Compound & Symmetry & Case & Method & Remark & Electronic density of states near the Fermi level (within about 0.4 eV) [states/eV per atom] \\
\hline
La3HfBi5 intermetallic & P63/mcm & - & r²SCAN+SOC & - & 0.301 \\
Ag5Cu6Al & Cm & neutral Ag-on-Cu antisite (site 1 of 6), 36-atom cell & SG4 & doubtful & 0.279 \\